{"formula": "SnIn8Mg2", "sg": "P4/mmm", "xc": "r2SCAN meta-GGA", "bulk elastic modulus [GPa]": 44}
{"formula": "La4O4SeS2", "sg": "Amm2", "xc": "r2SCAN meta-GGA", "number of electrons in occupied 4p states per Se atom": 4.7, "selenium 4p band centre (filled states only, valence band top at zero) [eV]": -0.99, "number of electrons in occupied 3p states per S atom": 4.3, "sulfur 3p band centre (filled states only, valence band top at zero) [eV]": -2.41}
{"formula": "Pb3La5S", "sg": "P63/mcm", "xc": "r2SCAN meta-GGA", "calculated band gap with SOC [eV]": 0.00}
{"formula": "AlNi6Cr", "sg": "P4/mmm", "xc": "r2SCAN meta-GGA", "shear modulus G [GPa]": 97.0, "elastic modulus [GPa]": 251, "Poisson's coefficient ν": 0.29, "ρ [g/cm3]": 8.19, "bulk modulus [GPa]": 199, "universal elastic anisotropy (AU)": 1.3}